Computed values

Ca3Cu2O4F2 [I4/mmm] / r²SCAN / V/N 12.3 A^3/atom
KTlH2Cl4 [I422] / r²SCAN shifted to the HSE06 gap + spin-orbit coupling / index of refraction at 589 nm for light polarized perpendicular to the c-axis 1.86 / refractive index along the c axis at 589 nm 1.77
Ag6Mg5Sc [#71] / r²SCAN / ΔHf -0.21 eV atom⁻¹
Cu2Pd8Ge [#12] / r²SCAN (remark: metallic, and in good metals electrons carry most of the heat) / B/G 4.20 / longitudinal wave velocity 4.52 km s⁻¹ / transverse wave speed cT 1.92 km s⁻¹ / average speed of sound 2.17 km s⁻¹ / Debye temp. 266 K / minimum lattice thermal conductivity κ_min 0.79 W/m·K
Ni5Y3Si [#74] / r²SCAN / V/N 16.3 A^3/atom
RhEuF6 [#2] / r²SCAN / average partial charge on europium by Bader partitioning 2.26 e / average partial charge on rhodium by Bader partitioning 1.78 e / average partial charge on fluorine by Bader partitioning -0.67 e
MgNa2O2 [#14] / r²SCAN / hole effective mass mh* at 2° to the [101] axis 2.5 m₀ / hole effective mass mh* at 20° to the [10−1] axis 13 m₀ / hole effective mass along [010] 18 m₀
SnMgSr [#62] / r²SCAN / average partial charge on strontium by Bader partitioning 1.33 e / average partial charge on magnesium by Bader partitioning 1.39 e / average partial charge on tin by Bader partitioning -2.72 e